First-principles data

Crystal	Symmetry	Method	Remark	Highest zone-center phonon [cm⁻¹]
Al5Bi2P3	R3m, no. 160	PBEsol	without LO-TO splitting	423
Li3PS4	I-42m	LDA	without LO-TO splitting	535